| compound | space group | method | remark | enthalpy of formation [eV per atom] |
|---|---|---|---|---|
| orthorhombic PbSi2CGe2 | Imm2 | r2SCAN | doubtful: it includes the strain energy of another functional's geometry | 0.44 |
| Pb4MgSe3Te2 | R3m | PET-OMAD-S (machine-learned potential) | - | -0.58 |